Compound & Symmetry & Case & Method & Change in cell volume [%] \\
\hline
Li2NbBiSe6 (lithium niobium bismuth selenide) & R-3, rhombohedral & P = 6 GPa & GGA-PBEsol & -10.30 \\
InCu3O2 (indium copper oxide) & R-3m, rhombohedral & P = 10 GPa & GGA-PBEsol & -11.76 \\
La-Rh compound LaRh3 & R-3m, rhombohedral & P = 12 GPa & GGA-PBEsol & -6.009 \\
SrPbTi2O6 & P4/mmm & at 12 GPa & r²SCAN & -5.413 \\
LaInN2 & P4/mmm & at 12 GPa & r²SCAN & -7.304 \\
vanadium(IV) oxide & I4/m, tetragonal & P = 15 GPa & GGA-PBE & -11.71 \\
VNbN2 (vanadium niobium nitride) & P3m1, trigonal & P = 3 GPa & GGA-PBE & -1.327 \\
Nb2W2SSe7 & P3m1, trigonal & P = 2 GPa & PBE+D3(BJ) & -3.484 \\